Computed values

Compound & System & Theory & Remark & C 1s binding energy (referenced to the vacuum level of the adsorbate-free surface, calibrated to one measured line) [eV] \\
\hline
adsorbate-free Si(100) with buckled Si-Si dimers in a p(2×2) arrangement & C atom (in C2F3O2; bonded to 3 F and C) of reacted CF3COOH (split into C2F3O2 (on Si) and H (on Si)), coverage 0.85 per nm² & PBEsol ΔSCF on r2SCAN+rVV10 geometries & other products may be lower; less sure, as electrons probably drifted into a level that the hole pulls down & 296.34 \\